Simulation summary

According to r2SCAN+rVV10//rev-vdW-DF2, the reaction HCN* → CH* + N* on Si-terminated C49-TiSi2(021) (axes a < c < b) (remark: not checked against measurements) has a ΔE of reaction with adsorbates at infinite separation of -1.34 eV.

According to scalar-relativistic ωB97M-V, an isolated neutral Co–Se atom pair (lowest state identified, atoms colliding head-on, vs. initial relative kinetic energy) (remark: not checked against measurements) has a r_min(E = 1000 eV) of 0.563 Å and a r_min(E = 3000 eV) of 0.3926 Å.

According to r2SCAN+rVV10, initially unpassivated aluminum (111) surface with oxygen adsorbed to an areal density of 21.8 atoms/nm² (cell area 0.83 nm²) (remark: a rebuilt layer, which a real surface needn't reach; from a provisional projection) has a mean ICOHP in the starting surface of the aluminum–aluminum back bonds that remain intact, surface Al subsequently bonded to 1 added O of -1.71 eV and a bond-averaged ICOHP for intact back bonds from surface Al with 1 added O to neighboring Al, after modification of -1.77 eV.

At the r2SCAN+rVV10 level, a free-standing (011) film of 8 cation layers cut from monoclinic (P21/c) ZrO2 (with 2 H2O taken up on each face per 38 Å² cell) (remark: not checked against measurements) shows a cation layer 1–2 spacing (surface layer = 1, avg. of both sides) of 1.566 Å, a cation layer 2–3 spacing (surface layer = 1, avg. of both sides) of 2.127 Å, a cation layer 3–4 spacing (surface layer = 1, avg. of both sides) of 1.578 Å and a cation layer 4–5 spacing (surface layer = 1, avg. of both sides) of 2.142 Å.

According to r2SCAN+rVV10, CH2 adsorbed on fluorinated α-Al2O3(0001), with 15.3 bridging F per nm² (coverage 0.73 per nm², intact) (remark: at best metastable, as a reacted form is lower in r2SCAN+rVV10; a bond of the surface opens) has a sum of the net atomic Bader charges over the adsorbate of -0.07 e, an adsorption-induced vacuum level shift of -0.29 eV and a magnitude of the net Hirshfeld spin moment on the adsorbate of 0.00 μ_B.

According to scalar-relativistic r2SCAN, an isolated neutral V–Ag atom pair (lowest-energy state found, ratio of the interatomic potential to the unscreened nuclear repulsion) (remark: not checked against measurements; r2SCAN's free V atom has a configuration that isn't the lowest in CCSD(T)) has a Coulomb screening function at an internuclear distance of 1.5 Å of 0.00132, a Coulomb screening function at an internuclear distance of 1.6 Å of 0.000882, a Coulomb screening function at an internuclear distance of 1.8 Å of 0.000336, a Coulomb screening function at an internuclear distance of 2 Å of 2.95e-05, a Coulomb screening function at an internuclear distance of 2.2 Å of -0.000141 and a Coulomb screening function at an internuclear distance of 2.4 Å of -0.000227.

At the LAK on r2SCAN geometries level, an O atom (bonded to 1 In and 2 Ga; 3.95 Å from the defect) at an O vacancy (charge 0; the missing O was bonded to 1 In, 1 Ga and 1 Zn; nearest metals Ga at 1.4 Å, Zn at 1.6 Å, In at 2.4 Å, Ga at 3.1 Å and In at 3.4 Å) in amorphous indium gallium zinc oxide with an atomic ratio of In:Ga:Zn = 1:3:2 (remark: such values missed their lab check; a learned potential made the glass) shows a ¹⁷O quadrupole coupling constant (C_Q) of 5.35 MHz.

At the r2SCAN ΔSCF on r2SCAN+rVV10 geometries level, an O atom (in a molecule with no bond to the surface; bonded to C; one of 6 alike) of intact adsorbed W(CO)6 on amorphous SiO2 with a surface OH density of 4.1 nm⁻² (coverage 0.69 × 10¹⁴ cm⁻²) (remark: its lab check passed, but had no case like this; one small patch, and a learned potential made the glass; the surface is metastable, as it has a lower form) shows an O 1s binding energy (referenced to the vacuum level of the adsorbate-free surface, calibrated to one measured line) of 539.13 eV, an EB(O 1s) − EB(substrate O 1s) of 0.92 eV, an initial-state term of ΔEB(O 1s) relative to the substrate line of 1.73 eV and a relaxation contribution to the O 1s chemical shift with respect to the substrate peak of -0.81 eV.